Calculated properties

With r2SCAN, we obtain for rhombohedral tricalcium diborate [R-3c, #167] (T/K = 300) a κL ∥ a (within one 100 nm grain) of 2.0 W m-1 K-1, a b-axis κph within one 100 nm crystallite of 2.0 W m-1 K-1 and a lattice contribution to the thermal conductivity along c within one grain of size 100 nm of 1.9 W m-1 K-1. Calculations on orthorhombic BaSeS3 [Pnma, #62] (T/K = 600) with r2SCAN+rVV10 yield a lattice component of thermal conductivity (κl) of 0.67 W m-1 K-1, a κ_lat without phonon-isotope scattering of 0.67 W m-1 K-1, a polycrystalline lattice thermal conductivity (100 nm grain size) of 0.60 W m-1 K-1, a thermal diffusivity of the lattice of 0.43 mm²/s, a CV/V of 1.54 MJ/(m³ K) and a specific-heat-weighted anharmonic phonon linewidth in percent of frequency of 8.0.